Simulation summary

| Formula | Symmetry | System | Method | Remark | Result |
|---|---|---|---|---|---|
| AlN | - | N-site vacancy, spin magnetic moments of 1 and 0 μB in charge states +2 and +1, respectively | HISS | such barriers missed their lab check, and real ones can be far lower | hole capture barrier E$_{b}$ (classical, CCD, initial charge state q = +1) 0.02 eV; Marcus barrier for hole capture in charge state +1 0.01 eV |
| monoclinic ZrO$_{2}$ | - | Re atom occupying a Zr lattice site, spin magnetic moments of 1 and 2 μB in charge states +2 and +1, respectively | HSE06 | the host also self-traps holes; from an extrapolated curve; such barriers missed their lab check, and real ones can be far lower | hole capture barrier E$_{b}$ (classical, CCD, initial charge state q = +1) 0.35 eV |
| InGaZnO4 | P2/m | vacancy of In next to a vacancy of O, with its cations ordered, on the In site with 6 O neighbours at a mean 2.19 Å and the O site with 3 In + 1 Zn neighbours at a mean 2.12 Å, net spin 1 μB at charge +2 and 2 μB at charge +1, in a metastable form at charge +1 | HISS | one charge is never the lowest (negative U); such barriers missed their lab check, and real ones can be far lower | hole capture barrier E$_{b}$ (classical, CCD, initial charge state q = +1) 1.39 eV |
| 4H-SiC | P6$_{3}$mc, #186 | B interstitial, spin magnetic moments of 0 and 1 μB in charge states +1 and 0, respectively, metastable in charge state +1 | HISS | one charge is never the lowest (negative U); such barriers missed their lab check, and real ones can be far lower | classical electron-capture energy barrier from the crossing of the configuration-coordinate curves, initial charge +1 0.70 eV; non-radiative electron-capture barrier by Marcus theory, starting from charge state +1 0.40 eV; hole capture barrier E$_{b}$ (classical, CCD, initial charge state q = 0) 1.25 eV; Marcus barrier for hole capture in charge state 0 1.52 eV |